{"formula": "orthorhombic Y2ScZn6Al6", "sg": "Fmmm", "case": "ε_[001] = +1.2%, uniaxial", "xc": "HISS", "volume [A^3/atom]": 18.1}
{"formula": "orthorhombic Nb2CrSi6", "sg": "C222", "xc": "MACE-MPA-0 (machine-learned potential)", "volume [A^3/atom]": 13.9}